Simulation summary

magnesium oxide (MgO), Na-on-Mg substitution next to a Na-on-Mg substitution, charge -1, spin 1/2, about C2v symmetry, nucleus: Mg with 6 O at 2.09 to 2.11 Å, 3.43 Å from the atom with the most spin, mean of 2 alike; r²SCAN on HSE06 geometries (remark: HSE06, which gave the structure, may spread the hole too far; the isotropic part lacks core polarization); A_iso(²⁵Mg) 0.71 MHz; ²⁵Mg axial hyperfine parameter b (A∥ = a + 2b) -0.08 MHz
the first transition state in the aqueous cleavage of the Ti-O bond of Ti(OSiH3)2(OH)-OSiH3 (a cluster model of a silicate of Ti) by F⁻, 3 further explicit waters, etchant at 1 mol/L, a path on which the metal first binds the new group; at this point: Ti-F forms; ωB97M-V/SMD//B3LYP-D4; WBI(Ti–O_leaving) 0.97; intrinsic atomic orbital partial charge on the central titanium atom 1.49 e; charge of the departing O atom in the intrinsic atomic orbital basis -0.86 e; Wiberg bond order of the Ti–F bond being formed 0.06
amorphous Ga-Zn oxide (Ga:Zn = 2:1), O atom (bonded to 2 Ga and 1 Zn; 3.93 Å from the defect) at interstitial H (charge -1; as a hydroxyl; nearest metals Ga at 2.2 Å, Ga at 2.2 Å, Zn at 2.4 Å, Ga at 2.9 Å and Ga at 3.1 Å); HSE06 on r²SCAN geometries (remark: such values missed their lab check; a learned potential made the glass; metals trap two of the electrons); ¹⁷O NMR quadrupolar coupling parameter C_Q 6.07 MHz
α-quartz SiO2 (space group P3221, trigonal), Ge-on-Si substitution next to an interstitial Li atom, energetically preferred configuration in each charge state; HSE06 (remark: not checked against measurements); lowest eigenvalue of the elastic dipole tensor in charge state +1, with the Fermi level at the VBM (positive for lattice expansion) -0.7 eV; intermediate principal double-force moment of the defect (elastic dipole, positive = expansive), charge +1, Fermi level at the top of the valence band 0.9 eV; P_1 in the +1 charge state for E_F = E_v (elastic dipole principal values ordered P_1 ≥ P_2 ≥ P_3, positive for dilatation of the crystal) 2.9 eV
Mg_Ni substitutional defect at the Σ5 (310)[001] symmetric tilt GB in NiSi2 (fluorite), one solute per 0.92 nm² of boundary area; r²SCAN (remark: not checked against measurements); energy of the solute at its most stable segregation site minus that on a substitutional site in bulk NiSi2 -3.05 eV
bare Pd(111), ordered monolayer of the thiol C8H18S (R-SH → RS* + ½ H2, R = octyl), 5.09 molecules per nm², 1 per cell; r²SCAN+rVV10 on rev-vdW-DF2 geometries (remark: this kind of calculation missed its lab check; r2SCAN+rVV10's magnetism here may be an artefact; such changes were mostly too negative); work function change upon coating -1.89 eV
zinc-blende SiC, Ti-on-C substitution, defect charge +1, 1 unpaired spin, Ti shifted off its lattice site, akin to an interstitial-vacancy complex; GGA-PBEsol (remark: from a small supercell, whose images affect the defect strongly); Ti–C distance for the 3 nearest C atoms among the neighbors of Ti and of its initial site 2.11 Å; Ti–Si distance for the 3 nearest Si atoms among the neighbors of Ti and of its initial site 2.29 Å; Ti–Si distance (4th nearest Si among the neighbors of Ti and of its original site) 3.03 Å
Nb cluster with 3 atoms on a free-standing MoS2 single layer containing V_S at one in 16 top S sites; r²SCAN+rVV10 (remark: this method missed its lab check; reactions weren't searched for, so a lower one may exist); energy of the surface-bond-breaking configuration relative to the lowest-energy intact configuration -2.62 eV
adsorbed Zn monomer at a type-B step (triangular microfacet) on Ti(0001); GGA-PBEsol (remark: the same calculation in r2SCAN+rVV10 missed its lab check on barriers; the program warned about an electronic state); E_a for step descent by hopping (initial state at the upper step edge) 0.756 eV; ES barrier for descent by hopping, E_saddle(step) − E_saddle(terrace) 0.666 eV
monoclinic HfO2 (space group P21/c), Ba on Hf's site; DD-RSH-CAM (remark: this charge state isn't settled); nearest-neighbour Ba–O distance, charge state +4 2.37 Å; off-center displacement of Ba (charge state +4) 0.62 Å
β-Si3N4(0001) (6.0 NH2/nm², 6.0 NH/nm²), C atom (in a molecule with no bond to the surface; bonded to 3 H and C; one of 2 alike) of intact adsorbed Ru(EtCp)2, coverage = 0.67/nm2; r²SCAN+rVV10; C-H bond distance 1.09 Å; d_C-C 1.53 Å; vertical distance above the highest heavy atom of the adsorbate-free surface 2.9 Å
CH3CH2I adsorbed on the (110) face of molybdenum with an existing adlayer of 2.3 EtCp/nm², slab area 1.75 × 10⁻¹⁴ cm² per cell; RPBE//rev-vdW-DF2 (remark: the same calculation in rev-vdW-DF2 missed its lab check on clean surfaces); surface binding energy of the adsorbate, E_b (negative if bound) 0.54 eV